r2SCAN predicts that orthorhombic Ge₃SeTe₂ (Pmmn, #59) (+2% biaxial strain in the (100) plane, other dimensions held) has a strain-induced change in total energy of 3.027 meV/atom and an average in-plane normal stress (+ tensile, − compressive) of 1.015 GPa.
MACE-MPA-0 (machine-learned potential) predicts that monoclinic SnMnO₄ (P2₁/c, #14) (remark: without LO-TO splitting) has a top zone-centre optical mode of 673 cm-1.
LDA gives hexagonal Laves phase Mn₂Co₃Ge (P6₃/mmc, #194) a total magnetic moment per atom of 1.7 μB/atom.
LDA gives tetragonal TaAu₅ (P4/mmm, #123) (-0.75% uniaxial strain along [100]) an atomic volume of 17 Å³/atom.
HSE06 predicts that triclinic Pd₂Ni₁₃ (P1̄, #2) (remark: doubtful: it includes the strain energy of another functional's geometry) has a formation energy per atom of -0.1 eV per atom.
PBEsol predicts that hexagonal ScSnN (P6̄m2, #187) (at 10 GPa) has a calculated E_gap of 0.0 eV.
TASK gives cubic Ag₂O (Fd3̄m, #227) a calculated direct band gap of 1.908 eV. Measurements on Ag2O (Pn-3m) find a band gap of 1.4 eV.
PET-OMat-S (machine-learned potential) predicts that tetragonal TaCo₅Al₄ (P4/mmm, #123) has an atomic volume of 12 Å³/atom.
r2SCAN predicts that Zn3Pb2S4Se (I-4m2) has a formation energy per atom of -0.7 eV per atom.
PBEsol0 gives trigonal LaHfSbO₆ (P312, #149) (-0.5% biaxial strain in the (11-20) plane) a calculated direct band gap of 5.868 eV and a median photon energy of the optical transitions of 11.48 eV.
r2SCAN-L predicts that trigonal Co₂SbO₆ (P3̄1m, #162) has an electronic density of states near the Fermi level (within about 0.2 eV) of 0.522 states/eV per atom, a spin polarization ratio near the Fermi energy of -85.16 % and a largest local spin magnetic moment μ_spin of 0.290 Bohr magnetons.
optPBE-vdW gives orthorhombic Mg₆Ni₈ZnCd (Cmmm, #65) a calculated E_gap of 0.0 eV.
r2SCAN+rVV10 predicts that rhombohedral ZrNb₃Se₈ (R3̄m, #166) (+2.4% biaxial strain in the (0001) plane) has an ε⊥ (normal to the (0001) plane) of -1.168 %.
AM05 predicts that Ti6Ge2Pt (P-62m) (remark: doubtful: it includes the strain energy of another functional's geometry) has a formation energy per atom of -0.6 eV per atom.
PET-OMAD-S (machine-learned potential) gives monoclinic InAl₂As₂Sb (Cm, #8) an atomic volume of 26 Å³/atom.
PBEsol gives trigonal Co₂PtNi₃ (P3m1, #156) (-3.6% biaxial strain in the (0001) plane, other dimensions held) (remark: doubtful) a spin-orbit-induced magnetic anisotropy energy (positive for an easy axis) of 0.268 meV/atom and an E_MCA/V (easy axis positive) of 4.035 MJ/m³.